At the DFT (PBEsol) level, Ge$_{3}$Si$_{3}$N$_{8}$ (Pm) (-0.75% strain applied along the [100] axis) shows a d$_{max}$ from N to its first coordination shell of 1.852 angstrom and an average transverse strain of 0.213 %.

At the DFT (PBEsol) level, Hf$_{3}$ZrC$_{2}$N$_{2}$ (Pm) (-0.5% strain applied along the [001] axis) shows a d$_{max}$ from N to its first coordination shell of 2.312 angstrom and an average transverse strain of 0.110 %.

According to DFT (PBEsol), InGa$_{5}$N$_{6}$ (Cm) ((001) in-plane biaxial strain of +1%) has a d$_{max}$ from N to its first coordination shell of 2.135 angstrom and a strain component in the direction normal to (001) of -0.801 %.

At the DFT (PBE) level, HfVN$_{2}$ (Pmmm) shows a d$_{max}$ from N to its first coordination shell of 2.204 angstrom.

According to DFT (PBEsol), Zn3Al2Ge3N8 (Cmm2) has a d$_{max}$ from N to its first coordination shell of 2.180 angstrom.

According to DFT (PBE), Sc3InN4 (C2/m) (-1% biaxial strain in the (001) plane) has a d$_{max}$ from N to its first coordination shell of 2.360 angstrom and a strain component in the direction normal to (001) of 0.674 %.

According to DFT (PBEsol), Si$_{5}$GeN$_{8}$ (Pm) (+1.5% strain applied along the [100] axis) has a d$_{max}$ from N to its first coordination shell of 1.850 angstrom and an average transverse strain of -0.407 %.

According to DFT (r2SCAN), Nb$_{4}$CN$_{3}$ (Cmmm) has a d$_{max}$ from N to its first coordination shell of 2.294 angstrom.

At the DFT (PBEsol) level, HfZr2N3 (Cmcm) (-2% biaxial strain in the (001) plane) shows a d$_{max}$ from N to its first coordination shell of 2.287 angstrom and a strain component in the direction normal to (001) of 0.835 %.

At the DFT (PBE) level, Ti$_{3}$HfCN$_{3}$ (Amm2) ((100) in-plane biaxial strain of +1.5%) shows a d$_{max}$ from N to its first coordination shell of 2.273 angstrom and a strain component in the direction normal to (100) of -0.863 %.

At the DFT (PBEsol) level, GaB$_{3}$N$_{2}$P$_{2}$ (Amm2) (at p = 1.5 GPa) shows a d$_{max}$ from N to its first coordination shell of 1.887 angstrom and a relative volume change of -0.878 %.

According to DFT (PBEsol), NbMoN$_{2}$ (Pmm2) ((001) in-plane biaxial strain of -2.4%) has a d$_{max}$ from N to its first coordination shell of 2.182 angstrom and a strain component in the direction normal to (001) of 1.533 %.

At the DFT (PBE) level, Nb2CN (C2/m) (-1.5% biaxial strain in the (001) plane) shows a d$_{max}$ from N to its first coordination shell of 2.298 angstrom and a strain component in the direction normal to (001) of 1.087 %.

At the DFT (r2SCAN) level, Ti$_{2}$V$_{2}$CN (C2/m) ((001) in-plane biaxial strain of -0.5%) shows a d$_{max}$ from N to its first coordination shell of 2.064 angstrom and a strain component in the direction normal to (001) of 0.307 %.

At the DFT (PBEsol) level, In$_{2}$Ga$_{2}$N$_{3}$As (Pmm2) ((100) in-plane biaxial strain of +1%) shows a d$_{max}$ from N to its first coordination shell of 2.187 angstrom and a strain component in the direction normal to (100) of -0.825 %.

At the DFT (PBEsol) level, Hf$_{2}$ZrTiN$_{4}$ (Cmmm) (at p = 4 GPa) shows a d$_{max}$ from N to its first coordination shell of 2.265 angstrom and a relative volume change of -1.364 %.

At the DFT (PBEsol) level, HfZr$_{3}$CN$_{3}$ (Amm2) (-1.2% strain applied along the [001] axis) shows a d$_{max}$ from N to its first coordination shell of 2.317 angstrom and an average transverse strain of 0.189 %.

According to r²SCAN+rVV10, GaBN$_{2}$ (Pmm2) (at p = 1.5 GPa) has a d$_{max}$ from N to its first coordination shell of 1.553 angstrom and a relative volume change of -3.528 %.

At the DFT (PBE) level, CeNO$_{4}$ (Cmcm) shows a d$_{max}$ from N to its first coordination shell of 1.296 angstrom.

According to DFT (PBEsol), Mg$_{2}$SnGeN$_{4}$ (Pc) ((001) in-plane biaxial strain of -1%) has a d$_{max}$ from N to its first coordination shell of 2.115 angstrom and a strain component in the direction normal to (001) of 0.897 %.

According to DFT (PBE), TaNb$_{2}$CN$_{2}$ (Imm2) ((010) in-plane biaxial strain of +1%) has a d$_{max}$ from N to its first coordination shell of 2.363 angstrom and a strain component in the direction normal to (010) of -0.428 %.

At the DFT (PBEsol) level, GaAl$_{3}$N$_{4}$ (Pm) ((010) in-plane biaxial strain of +1%) shows a d$_{max}$ from N to its first coordination shell of 1.970 angstrom and a strain component in the direction normal to (010) of -0.600 %.

At the DFT (PBE) level, orthorhombic MgSiN2 (Pna21) (+1% biaxial strain in the (010) plane) shows a d$_{max}$ from N to its first coordination shell of 1.778 angstrom and a strain component in the direction normal to (010) of -0.793 %.

At the DFT (r2SCAN) level, Ta$_{2}$NbCN$_{2}$ (Pm) (+2.25% strain applied along the [010] axis) shows a d$_{max}$ from N to its first coordination shell of 2.217 angstrom and an average transverse strain of -0.401 %.